{"formula": "pristine InAs(110)", "case": "etch step PF3(g) → F (on 1 In) + PF2 (on 1 As) (PF3 breaking its P-F bond), cell area 1.57 nm²", "xc": "r2SCAN+rVV10", "remark": "its k-points omit Γ, so the gap may be too wide", "highest occupied level of the slab (before the step, relative to vacuum) [eV]": -5.40, "lowest unoccupied level of the slab (before the step, relative to vacuum) [eV]": -3.72}
{"formula": "amorphous ternary oxide containing indium and gallium in a mole ratio of 1 to 5", "case": "O atom (of a hydroxyl; neighbours Ga at 1.89 Å (which has 4 O), Ga at 2.03 Å (6 O); H at 0.974 Å; 0.97 Å from the defect) at interstitial H (charge +1; as a hydroxyl; nearest metals Ga at 2.3 Å, Ga at 2.5 Å, Ga at 2.5 Å, Ga at 2.7 Å and Ga at 3.2 Å), smeared by 1 eV, energy axis anchored to the peak position measured for ZnO", "xc": "LAK with a full core hole on r2SCAN geometries", "remark": "such values missed their lab check; a learned potential made the glass", "onset of the O K-edge absorption (where the cross-section reaches 0.25 Mb) [eV]": 534.14, "centroid of the O K-edge absorption (over 528 to 548 eV) [eV]": 539.58, "peak energy of the O K-edge absorption (1st of 3 peaks) [eV]": 536.0, "peak energy of the O K-edge absorption (2nd of 3 peaks) [eV]": 540.6, "peak energy of the O K-edge absorption (3rd of 3 peaks) [eV]": 543.7}
{"formula": "water attack on the SiN_x model cluster SiF3-N(SiH3)2 in the aqueous phase with rupture of the Si–N bond", "case": "1 extra explicit H2O, pure water, associative mechanism", "xc": "PBE0-D3(BJ)/SMD//B3LYP-D4", "remark": "this method missed its lab check; the vibrations don't confirm a saddle", "Gibbs energy of the first transition state relative to the separated reactants (Si-O forms, 25 °C) [kJ/mol]": 31.0}
{"formula": "In-Ga-Zn oxide (amorphous, 2:1:2 metal atomic ratio)", "case": "O atom (bonded to 3 In and 1 Zn; 2.23 Å from the defect) at an O vacancy holding two H (charge +2; as one H on metal and a hydroxyl; the missing O was bonded to 2 In and 1 Zn; nearest metals In at 1.8 Å, Zn at 2.5 Å, Zn at 2.7 Å, In at 2.8 Å and Zn at 3.2 Å)", "xc": "LAK on r2SCAN geometries", "remark": "such values missed their lab check; a learned potential made the glass; the structure isn't a minimum in HSE06; includes a lasting rearrangement of the glass", "quadrupole coupling C_Q of ¹⁷O [MHz]": 2.32}
{"formula": "amorphous In-Zn oxide (In:Zn = 1:1)", "case": "O atom (bonded to 4 Zn; 3.51 Å from the defect) at an O vacancy with one H 2.0 Å away (charge -1; as H on metal; the missing O was bonded to 1 In and 3 Zn; the metals nearest to the vacant site are In at 1.6 Å, Zn at 1.9 Å, Zn at 2.1 Å, Zn at 2.6 Å and Zn at 3.3 Å)", "xc": "LAK on r2SCAN geometries", "remark": "such values missed their lab check; a learned potential made the glass; it may ionize in a larger cell; metals trap two of the electrons, and in HSE06 such forms are almost never as stable as charge +1", "quadrupole coupling C_Q of ¹⁷O [MHz]": 2.44}
{"formula": "the aqueous reaction HCl + TiF3(NH2) → NH3 + TiF3Cl", "case": "undissociated molecules at 1 mol/L in pure water, no explicit solvent", "xc": "DLPNO-CCSD(T)/CBS//B3LYP-D4 plus ωB97M-V/SMD solvation", "remark": "checked against only a few measurements", "Gibbs energy of reaction at 25 °C [kJ/mol]": -53.2}
{"formula": "interstitial H in amorphous In-Hf-Zn-O with an In:Hf:Zn atomic ratio of 3:1:2", "case": "model 3 (145 atoms/cell)", "xc": "r2SCAN", "remark": "a learned potential made the glass; not checked against measurements", "mean energy over all O sites, relative to the most stable form found (charge +1) [eV]": 0.87, "standard deviation of the energy over all O sites (charge +1) [eV]": 0.40}
{"formula": "amorphous ternary oxide containing indium and zinc in a mole ratio of 5 to 1", "case": "In atom (with a share of the trapped electrons; neighbours O at 2.06, 2.22, 2.23 and 2.37 Å; nearest metal In at 2.93 Å; 1.95 Å from the defect) at an O vacancy holding one H (charge -1; as H on metal; the missing O was bonded to 3 In; nearest metals In at 1.7 Å, In at 1.9 Å, In at 2.3 Å, Zn at 3.0 Å and In at 3.8 Å)", "xc": "HSE06 ΔSCF on r2SCAN geometries", "remark": "not checked against measurements; a learned potential made the glass; it may ionize in a larger cell; metals trap two of the electrons, and in HSE06 such forms are almost never as stable as charge +1; without the cell's charged background, about 0.2 eV higher per unit of positive charge", "core-level In 3d binding-energy shift (relative to its element's mean in the defect-free film) [eV]": -0.50}
{"formula": "diamond-cubic Ge", "sg": "Fd-3m", "case": "Al on Ge's site next to P on Ge's site, at the measured lattice, charge 0, C3v symmetry, local vibrational mode: the highest of 3, shared by the defect's Al and P", "xc": "RPBE", "harmonic wavenumber (64-site cell, one k-point) [cm-1]": 410}
{"formula": "aqueous reduction reaction [TeO2F4]²⁻ + 2 H⁺ + 2 e⁻ ⟶ [TeOF4]²⁻ + H2O", "xc": "ωB97M-V/SMD//B3LYP-D4 with 12 explicit outer waters", "remark": "the method's mean absolute error on like measurements is 0.19 V", "standard reduction potential vs SHE [V]": 1.18}
{"formula": "amorphous In-Ga oxide (In:Ga = 2:1)", "case": "O atom (bonded to 3 In and 1 Ga; 3.76 Å from the defect) at an O vacancy (charge 0; the missing O was bonded to 4 In; nearest metals In at 1.6 Å, In at 2.2 Å, In at 2.2 Å, In at 2.6 Å and In at 3.6 Å)", "xc": "r2SCAN", "remark": "not checked against measurements; a learned potential made the glass; with the core hole its sign may differ", "initial-state O 1s binding-energy shift (relative to its element's mean in the defect-free film) [eV]": -0.06, "initial-state O 1s binding-energy shift (relative to the same atom without the defect) [eV]": -0.42}
{"formula": "one Cs atom on free-standing monolayer GaS with one S vacancy in the upper face", "xc": "r2SCAN+rVV10", "remark": "not checked against measurements", "barrier to pass through the sheet from where it lands (from above) [eV]": 5.32, "barrier to pass through the sheet from where it lands (from below) [eV]": 5.29}